rhombohedral W2Be3Si (space group R-3m) / DFT (r2SCAN) / formation energy per atom: -0.27 eV per atom
orthorhombic LaIr2InN (132) (space group Cmcm) / DFT (r2SCAN) / surface energy σ: 1.18 J/m^2
rhombohedral Ca3IrO6 (01-12) (space group R-3) / DFT (r2SCAN) / valence band maximum below the vacuum level: 4.30 eV
TiO2(B) (space group C2/m) / r2SCAN+U / magnetization M: 0.00 μB/atom
tetragonal Ag2CdSiS4 (space group I-4) / DFT (r2SCAN) / shear modulus G: 16 GPa / Young modulus: 43 GPa
La2Po2O7 (space group Fd-3m) / DFT (r2SCAN) / V/N: 15.9 Å3/atom
orthorhombic Cs3PS4 (111) (space group Pnma) / DFT (r2SCAN) / surface energy σ: 0.19 J/m^2
Hf6PdZn (space group Pm-3) / r2SCAN+rVV10 / formation energy per atom: -0.14 eV per atom